First-principles data

ilmenite NiTiO3 in R-3, +2% uniaxial strain along [0001] / hybrid DFT (HSE06) / cell length a: 5.004 Å / c: 14.07 Å / ρ_calc: 5.047 g/cm³ / average nearest-neighbor distance ⟨dNN⟩: 1.899 Å / shortest Ti–neighbor distance in the first coordination shell: 1.857 Å / longest Ti bond length in the first coordination shell: 2.102 Å; vs measured: unstrained NiTiO3 (R-3): a = 5.03, c = 13.79 Å; unstrained NiTiO3 (hexagonal, R-3): density = 5 g/cm³ (298 K)
ZrCu₂Sr₂Se₅ in C2/m, -1.5% uniaxial strain along [010] / DFT (r2SCAN) / cell length a: 13.67 Å / cell parameter along the b axis: 3.985 Å / c: 9.545 Å / ρ_calc: 5.611 g/cm³ / average nearest-neighbor distance ⟨dNN⟩: 2.568 Å / shortest Cu–neighbor distance in the first coordination shell: 2.404 Å